{"formula": "Pd on Mo's site in amorphous Mo2C", "case": "mean over sites", "xc": "r²SCAN", "remark": "not checked against measurements; a learned potential made the glass; some hops end in hardly any well; sites were chosen for an easy hop of the host's atom", "barrier to hop into a neighbouring Mo vacancy [eV]": 0.45, "activation energy of the vacancy hop relative to Mo's own (barrier difference less binding) [eV]": -0.94}